1. Ni3Pt2B2 in C2/m, No. 12: r2SCAN ΔEf -0.24 eV atom⁻¹
2. Ir4CuAl5 in P4/mmm, No. 123: r2SCAN ΔEf -0.88 eV atom⁻¹
3. AgSCl5 in Imma, No. 74: r²SCAN+rVV10 ΔEf -0.36 eV atom⁻¹
4. LaBeThN3 in P21/m: r2SCAN ΔEf -1.52 eV atom⁻¹
5. HfZr2Zn in P4/mmm, No. 123: r2SCAN ΔEf -0.14 eV atom⁻¹
6. Mg8In3 in P-1, No. 2: r2SCAN ΔEf -0.10 eV atom⁻¹
7. Ca2ScNpN4 in P2/m, No. 10: r2SCAN ΔEf -1.62 eV atom⁻¹
8. VRuPt2 in Pmmn, No. 59: r2SCAN ΔEf -0.42 eV atom⁻¹
9. ZrRhGa in Pnma, No. 62: r2SCAN ΔEf -0.87 eV atom⁻¹
10. Y6Ag5Bi in Immm, No. 71: r2SCAN ΔEf -0.40 eV atom⁻¹
11. Sr3Ga2Sb4 in C2/c, No. 15: r²SCAN+rVV10 ΔEf -0.84 eV atom⁻¹
12. Ba2SrAl2Sn2 in Immm, No. 71: r2SCAN ΔEf -0.62 eV atom⁻¹
13. FeNi5Ir2 in Pbam, No. 55: r2SCAN ΔEf -0.03 eV atom⁻¹
14. Sr5(AsO4)3Cl apatite: r2SCAN ΔEf -2.57 eV atom⁻¹
15. RbCe2Br6 in C2/c, No. 15: r²SCAN+U ΔEf -2.13 eV atom⁻¹
16. Pb2YSbO6 in Fm-3m, No. 225: r2SCAN ΔEf -2.01 eV atom⁻¹
17. La3UO7 in Cmcm, No. 63: r²SCAN+U ΔEf -3.82 eV atom⁻¹
18. FeCoSi2 in P21: r2SCAN ΔEf -0.40 eV atom⁻¹
19. Pd4Cu5Ge in P-1: r2SCAN ΔEf -0.21 eV atom⁻¹
20. Rb4P2S6·6H2O in P21/c: r2SCAN ΔEf -1.08 eV atom⁻¹
21. La6BiAs2P3 in C2/m, No. 12: r²SCAN+rVV10 ΔEf -1.71 eV atom⁻¹
22. Mg3Ag2Zn9 in Immm, No. 71: r2SCAN ΔEf -0.03 eV atom⁻¹
23. Y6Co2Pt in Immm: r2SCAN ΔEf -0.33 eV atom⁻¹
24. EuTiV2O8 in C2, No. 5: r2SCAN ΔEf -2.96 eV atom⁻¹
25. RbAmO2(CO3) in P63/mmc, No. 194: r2SCAN ΔEf -2.17 eV atom⁻¹
26. ScFeNiAl in F-43m, No. 216: r2SCAN ΔEf -0.34 eV atom⁻¹
27. RbFeF4 in P4/mmm, No. 123: r²SCAN+U ΔEf -2.82 eV atom⁻¹
28. C5H7NO3 in Fdd2, No. 43: r²SCAN+rVV10 ΔEf -0.46 eV atom⁻¹
29. RbAgMgS2 in Cmme, No. 67: r²SCAN+rVV10 ΔEf -1.16 eV atom⁻¹
30. LaY2Pd2 in P4/mbm: r2SCAN ΔEf -0.66 eV atom⁻¹
31. La4Cu3Ag in Pmm2: r2SCAN ΔEf -0.17 eV atom⁻¹
32. RhPdCuAl in F-43m: r2SCAN ΔEf -0.64 eV atom⁻¹